Simulation summary

According to RPBE on r2SCAN geometries, Mn diffusing by the vacancy mechanism in vanadium nitride in No. 187 (substitutional on the N site, paired with V_N) (remark: the same calculation in r2SCAN missed its lab check; a lower path may be missing) has an activation energy of diffusion at a fixed vacancy concentration of 2.61 eV. According to PBEsol ΔSCF on HSE06 geometries, an In atom (bonded to 5 O at 2.06 to 2.27 Å and 1 F at 2.37 Å; bonded to the added F; 2.6 Å into the amorphous InGaZnO4 from the interface) at an O vacancy with added F (charge +1; 1.9 Å into the amorphous InGaZnO4 from the interface) in a stack of SiO2 on InGaZnO4 (both amorphous, model 2) (remark: atoms' shifts narrowly missed their lab check; one small model of the interface) has a core-level In 3d binding-energy shift (relative to the same atom without the defect) of 0.25 eV, an initial-state part of the In 3d shift (relative to the same atom without the defect) of 0.24 eV and a final-state (screening) part of the In 3d shift (relative to the same atom without the defect) of 0.01 eV. At the DFT-HSE06 level, monoclinic-phase Hf0.5Zr0.5O2 (P21/c) with 1.56% of anion sites occupied by Se (fully relaxed, single Hf16Zr16O63Se SQS) (remark: not checked against measurements) shows a calculated band gap (counting any defect levels) of 4.06 eV. At the r2SCAN+rVV10 level, a 3-atom Co nanocluster on OH- and H-functionalized Si(100)-(2×1) (one of each per dimer, all OH along one edge of the row) (putative ground state, reactive adsorption included) (remark: this method missed its lab check; may include a change of the surface itself; an atom lies within the surface; the lowest form lies wholly beneath the top layer; it reacts with the surface, and a lower structure may well be missing; the reference is hcp Co, though this method puts fcc lower) shows an energy per atom relative to the bulk metal of 1.19 eV. According to optB86b-vdW, a PtSSe (S-Pt-Se from the bottom) on ZrS2 bilayer as its top layer slides from the AbC AbC into the AbC BcA stacking (stacking listed bottom to top, anions in uppercase, layers strained to a common in-plane lattice constant) (remark: not checked against measurements) has a lattice constant of 3.639 Å, a change in the electrostatic potential step (vacuum above minus below) of 98.6 mV and a switchable 2D polarization (half the magnitude of the change in the vertical dipole per area) of 0.437 pC/m. At the LAK ΔSCF on r2SCAN geometries level, an In atom (neighbours O at 2.06, 2.12, 2.12, 2.14 and 2.18 Å; nearest metal Zn at 3.02 Å) in In-Ga-Zn oxide (amorphous, 3:1:1 metal atomic ratio) (pristine, quenched model 6) (remark: not checked against measurements; a learned potential made the glass) shows a core-level In 3d binding-energy shift (relative to its element's mean in the defect-free film) of -0.07 eV. At the PBEsol on HSE06 geometries level, Si substituting for Zr adjacent to Si substituting for Zr in monoclinic zirconia (charge +1, spin 1/2, about C1 symmetry, nucleus: O with 2 Si at 1.66 to 1.88 Å and 1 Zr at 2.37 Å, 4.26 Å from the atom with the most spin) (remark: the sign means little, as η is near 1) shows a quadrupole coupling eQVzz/h of ¹⁷O of -3.90 MHz. At the ωB97M-V/C-PCM//B3LYP-D4 level, splitting of Si(OSiH3)2(CH3)–OSiH3 (a cluster mimicking low-k organosilica) at the Si–O bond by H3PO4 and H3O⁺ acting together in water (direct mechanism with no adduct intermediate, 3 additional explicit waters, preformed etchant complex at 1 mol/L) (remark: this method missed its lab check; the change with temperature is unreliable) shows a log10 of the Eyring rate per bond in s⁻¹ (80 °C, 1 mol/L of preassociated etchant) of -2.2 and a log10 of the Eyring rate per bond in s⁻¹ (160 °C, 1 mol/L of preassociated etchant) of -1.4.